revPBE gives hexagonal Al$_{2}$Ru$_{3}$Y (space group P6/mmm) an average volume per atom of 17.4 Å³/atom.

PET-OMat-S (machine-learned potential) gives AlInN2 (space group R-3m) a ΔE$_{f}$ of -0.36 eV atom⁻¹.